Simulation summary

## tetragonal GaBe₂LiTe₄ (space group I-42m, #121)
r2SCAN meta-GGA results
bulk modulus K: 45 GPa

## Sc4ZnAl3 (space group R-3m), (12-38) surface
r2SCAN meta-GGA results
surface energy γ: 1.51 J m-2

## monoclinic AlInTe₃ (space group Cc, #9)
an optimally tuned hybrid (PBE-based) results
optimally tuned short-range exact-exchange fraction: 33.5 %
spread of the WF selected for tuning: 3.07 Å²

## rhombohedral InF₃ (indium fluoride) (space group R-3c, #167), temperature: 300
Boltzmann equation in PET-MAD, on a structure that the potential relaxed and DFT didn't results
orientationally averaged κ_ph at room temperature from the BTE with MLIP force constants: 4.78 W m-1 K-1
κ_ph at room temperature along the most thermally conductive direction, from the BTE using a machine learning potential (MLP): 6.86 W m-1 K-1
Boltzmann-transport lattice thermal conductivity κ_l along the poorest-conducting direction at room temperature from a machine-learned force field: 3.75 W m-1 K-1
lattice thermal conductivity anisotropy ratio κ_max/κ_min at room temperature (BTE, machine-learned potential): 1.83
average lattice thermal conductivity without isotope scattering at room temperature from the Boltzmann transport equation with a machine-learned interatomic potential: 4.78 W m-1 K-1
mode-averaged relative phonon linewidth ⟨Γ/ω⟩ (MLFF + BTE, 300 K): 4.06 %

## tetragonal ordered BeSn₀.₅Ge₀.₅P₂ (space group I-4, #82)
phonons at Γ and the response to a field (r2SCAN) results
static permittivity entered in the AMSET transport calculation: 11.3
effective phonon energy for polar optical scattering: 42 meV

## rhombohedral CuGePS (space group R3m, #160)
r2SCAN meta-GGA results
shear modulus μ: 47 GPa
elastic modulus (E): 119 GPa

## cubic Ni₄CuS₈ (space group F-43m, #216)
r2SCAN meta-GGA results
atomic volume: 16.3 A^3/atom

## orthorhombic AlSm₃O₆ (space group Cmc2₁, #36)
r2SCAN, of the electrons alone, at long wavelengths results
birefringence magnitude: 0.019
refractive index n: 1.954

## cubic MoNb₂Hf (space group Fm-3m, #225)
r2SCAN meta-GGA results
atomic volume: 18.0 A^3/atom

## monoclinic Cr₂Nb₂C₃ (space group C2/m, #12)
r2SCAN meta-GGA results
mean interband contribution to Im ε between 800 and 2500 nm: 40.6
average C_abs/V of a small sphere in water (λ = 700–1350 nm): 4.5 μm² per μm³
average C_abs/V of a small sphere in water (λ = 400–700 nm): 12.3 μm² per μm³

## Ge2SeS (space group P21/m)
HSE06, on the structure from r2SCAN+rVV10, of the electrons alone, at long wavelengths results
birefringence Δn calculated with HSE06: 0.165
refractive index from the HSE06 hybrid functional: 3.368

## monoclinic NiMgBr₄ (space group C2/m, #12)
r2SCAN+rVV10 results
atomic volume: 24.9 A^3/atom

## tetragonal ordered Mg₀.₄Cd₀.₆Te₀.₂S₀.₈ (space group I-4m2, #119)
AMSET without the carriers' screening of phonons (r2SCAN's bands fitted to HSE06's, with spin-orbit coupling) results
AMSET electron drift mobility at T = 900 K: 39 cm²/Vs
(S²σ)_max (n-type, T = 900 K, AMSET): 3.9 μW/(cm K²)
S (AMSET, n_e = 10¹⁹ cm⁻³, T = 900 K): -240 μV K⁻¹
maximum n-type thermoelectric figure of merit at 900 K for an assumed κ_L: 0.28
electron mobility μ_e at 900 K along the second-highest-mobility axis (AMSET): 39 cm²/Vs
polar optical phonon scattering rate of electrons in the pure crystal at 900 K: 193.5 per ps

## ThPt3B (space group P4mm)
the bands' velocities (r2SCAN, with PBEsol's spin-orbit correction) results
Drude plasma frequency calculated with r2SCAN: 4.17 eV

## monoclinic HgCu₂GeTeSe₃ (space group Cm, #8)
r2SCANh results
atomic volume: 24.4 A^3/atom

## LaBiSe (space group P4/nmm), temperature: 300, grain: 20
GGA-PBEsol results
remark: without scattering by electrons; metallic, and in good metals electrons carry most of the heat; the lattice part leaves out scattering by electrons, so may be too high
lattice thermal conductivity along the most conductive direction at room temperature from the Boltzmann transport equation with PBEsol: 6.21 W m-1 K-1
average κ_L at room temperature without isotope scattering (PBEsol, phonon BTE): 4.77 W m-1 K-1
lattice thermal conductivity along the a axis at room temperature from the Boltzmann transport equation with the PBEsol functional: 6.21 W m-1 K-1
lattice thermal conductivity along the b axis at room temperature from the Boltzmann transport equation with PBEsol: 6.21 W m-1 K-1
PBEsol phonon thermal conductivity in the c direction at room temperature from the Boltzmann transport equation: 1.81 W m-1 K-1

## monoclinic Ni₃Ca₂O₈ (201) (space group C2/m, #12), no spin
r2SCAN+U results
surface energy γ: 1.55 J m-2

## Mg5SeS4 (space group I4/mmm)
r2SCAN meta-GGA results
low-frequency dielectric constant: 15.8

## tetragonal In₃Hg₂Ag₃Te₈ (space group P-4, #81)
r2SCAN+rVV10 results
lattice thermal conductivity along the a axis at room temperature from the Boltzmann transport equation with r2SCAN: 0.74 W m-1 K-1
b-axis κ_l at room temperature obtained by solving the BTE with the r²SCAN functional: 0.74 W m-1 K-1
lattice thermal conductivity κ_L in the c direction at room temperature from the phonon BTE with the r2SCAN functional: 0.60 W m-1 K-1
phonon MFP at 50% of cumulative κ_L at room temperature from the Boltzmann transport equation with r2SCAN: 29.6 nm
mean κ_lat at room temperature with no phonon–isotope scattering (r2SCAN phonon BTE): 0.69 W m-1 K-1
four-phonon contribution to the total scattering rate of heat-carrying phonons at room temperature (BTE, r2SCAN): 35.0 %

## monoclinic In₅Au₂Mg₄ (space group P2/m, #10)
r2SCAN meta-GGA results
atomic volume: 21.7 A^3/atom

## orthorhombic AlScMgO₄ (space group Imma, #74)
HSE06 hybrid DFT results
computed bandgap: 6.02 eV

## baddeleyite-type tantalum oxynitride
r2SCAN, of the electrons alone, at long wavelengths results
birefringence magnitude: 0.281
refractive index n: 2.810

## orthorhombic CuAsTe (space group Pnma, #62)
r2SCAN meta-GGA results
theoretical density: 5.96 g/cm3
energy relative to competing phases: -5 meV/atom
atomization energy per atom: 3.08 eV atom⁻¹
DOS at the Fermi level: 0.18 per eV per atom

## cubic Cu₃TaTe₄ (copper tantalum telluride) (space group P-43m, #215)
perturbation theory (r2SCAN) results
electronic dielectric constant supplied to AMSET: 8.8